ωB97M-V//r2SCAN+rVV10 predicts that the reaction Ru(tmm)(CO)3 → Ru(tmm)(CO)2* + CO (Ru(tmm)(CO)3 = tricarbonyl(trimethylenemethane)ruthenium) at a full inhibitor layer of trichloro(propyl)silane (bound by Si(nPr)Cl3 + H* → SiC3H7Cl2* + HCl; 2.6 per nm²) on amorphous Si3N4 surface with 4.3 NH2 nm⁻² and 4.3 NH nm⁻² (1.16 nm² cell) (remark: not checked against measurements; a higher saddle may lie on the way; from a constrained structure, not a true saddle; its edge-sharing tetrahedra may be unusually reactive; one patch of a glass that a learned potential made; the slab has a lower form) has an apparent barrier (transition state vs. separated reactants) of 1.53 eV, an activation energy Ea referenced to the adsorbed state of 2.22 eV and an inhibitor-induced shift in transition-state energy (inhibited minus uninhibited surface, each at its best site) of 0.68 eV.
optB88-vdW//r2SCAN+rVV10 predicts that the reaction [C4H9O3P]H* + Hf(OtBu)4 → [C4H9O3P]Hf(OtBu)3* + tBuOH (Hf(OtBu)4 = tetrakis(tert-butoxo)hafnium) at a full inhibitor layer of butylphosphonic acid (bound by BuPO3H2 + OH* → PC4H10O3* + H2O; 3.4 per nm²) on a-SiO2 with a surface OH coverage of 4.1 per nm² (1.45 nm² cell) (remark: not checked against measurements; one patch of a glass that a learned potential made; the slab has a lower form; the top may be a constrained point on the way into the layer) has an apparent barrier (transition state vs. separated reactants) of -1.06 eV.
HSE06-D3(BJ)//r2SCAN+rVV10 predicts that the reaction O-H* + MoCl5 → O-MoCl4* + HCl at a full inhibitor layer of 3-hexyne (bound by hexyne + H* → C6H11*; 2.5 per nm²) on amorphous HfO2 with 6.7 OH per nm² (1.19 nm² cell) (remark: not checked against measurements; an unconfirmed saddle; one patch of a glass that a learned potential made) has an apparent barrier (transition state vs. separated reactants) of -0.39 eV and an inhibitor-induced shift in transition-state energy (inhibited minus uninhibited surface, each at its best site) of 1.97 eV.
r2SCAN+rVV10 gives the reaction Ru(tmm)(CO)3 → C7H5O3Ru* + H* (by C-H scission; Ru(tmm)(CO)3 = tricarbonyl(trimethylenemethane)ruthenium) at a full inhibitor layer of 3-hexyne (bound by hexyne → C6H9* + ½ H2; 3.2 per nm²), less one molecule per cell, on bare Ru(0001) surface (1.57 nm² cell) (remark: not checked against measurements) an apparent barrier (transition state vs. separated reactants) of 0.65 eV, an activation energy Ea referenced to the adsorbed state of 1.20 eV, an inhibitor-induced shift in transition-state energy (inhibited minus uninhibited surface, each at its best site) of 4.28 eV and a ΔE, separated reactants → adsorbed products of 0.05 eV.